DFT results

Ni2PtCu2Al5(110) in P4/mmm, slab: large by r²SCAN → H adsorption energy (r2SCAN) -0.48 eV, DFT-r2SCAN CH3 adsorption energy 0.77 eV, r2SCAN adsorption energy of H relative to that of CH3 -1.25 eV
Fe2Ga3(11-20) in P-3m1 by r²SCAN → H adsorption energy (r2SCAN) -0.35 eV, O adsorption energy (r2SCAN) -0.28 eV, difference in adsorption energies (H minus O) at the r²SCAN level -0.07 eV
Cu2SeBr in R3m, (0001) surface, slab: large by r²SCAN → H adsorption energy (r2SCAN) 0.29 eV, DFT-r2SCAN CO adsorption energy -0.40 eV, r2SCAN adsorption energy of H relative to that of CO 0.70 eV
CoGe(011) in Pnma, slab: large by r²SCAN → H adsorption energy (r2SCAN) -0.43 eV, S adsorption energy (r2SCAN) -1.32 eV, difference in adsorption energies (H minus S) at the r²SCAN level 0.89 eV
Ir2InB(0001) in P-62m, slab: large by r²SCAN → H adsorption energy (r2SCAN) -0.54 eV, S adsorption energy (r2SCAN) -1.74 eV, difference in adsorption energies (H minus S) at the r²SCAN level 1.20 eV
Ni18SiSb17(10-10) in P-62m, slab: large by r²SCAN → H adsorption energy (r2SCAN) -0.41 eV, S adsorption energy (r2SCAN) -1.05 eV, difference in adsorption energies (H minus S) at the r²SCAN level 0.64 eV
W10Ge10Si9 in Amm2, (001) surface by r²SCAN → H adsorption energy (r2SCAN) -0.17 eV, Cl adsorption energy (r2SCAN) -0.81 eV, difference in adsorption energies (H minus Cl) at the r²SCAN level 0.63 eV
FePd7(114) in I4/mmm by r²SCAN → H adsorption energy (r2SCAN) -0.62 eV, O adsorption energy (r2SCAN) 0.63 eV, difference in adsorption energies (H minus O) at the r²SCAN level -1.25 eV
MnP-type NiSi(011) in Pnma, slab: large by r²SCAN → H adsorption energy (r2SCAN) -0.78 eV, S adsorption energy (r2SCAN) -1.32 eV, difference in adsorption energies (H minus S) at the r²SCAN level 0.54 eV